DFT-PBEsol gives monoclinic ordered NaTa0.5Nb0.5Se1.5Te0.5 (Cm) an E_f of -0.89 eV/atom. DFT-HSE06 predicts that orthorhombic FeCoNi6 (Cmcm) (remark: doubtful: it includes the strain energy of another functional's geometry) has an E_f of -0.15 eV/atom. r2SCAN+SOC predicts that monoclinic WTaAs3 (C2/m) (remark: doubtful: it includes the strain energy of another functional's geometry) has an E_f of -0.25 eV/atom. DFT-HSE06 predicts that rhombohedral In5N4P (R3m) (remark: doubtful: it includes the strain energy of another functional's geometry) has an E_f of 0.12 eV/atom. DFT-PBEsol predicts that hexagonal ScPtSn (P63mc) has an E_f of -0.99 eV/atom. DFT (LDA) predicts that monoclinic Ga3Al2N2P3 (Cm) (remark: doubtful: it includes the strain energy of another functional's geometry) has an E_f of -0.63 eV/atom. OFR2 gives rhombohedral ordered In0.5Al0.5P0.5Sb0.5 (R3m) (remark: doubtful: it includes the strain energy of another functional's geometry) an E_f of -0.23 eV/atom. mBEEF gives rhombohedral Ba2PdSe (R-3m) (remark: doubtful: it includes the strain energy of another functional's geometry) an E_f of -1.40 eV/atom. PET-MAD-S 1.6 (machine-learned potential) gives rhombohedral IrPd3As8 (R-3) an E_f of -0.39 eV/atom. DFT-PBEsol predicts that tetragonal Sc8FeRu3Pd4 (I4/mmm) has an E_f of -0.73 eV/atom. MACE-MPA-0 (machine-learned potential) predicts that tetragonal CuAuLi8 (I41/a) has an E_f of -0.16 eV/atom. r2SCAN+rVV10 predicts that tetragonal Pb4SnS5 (I4/m) has an E_f of -0.68 eV/atom.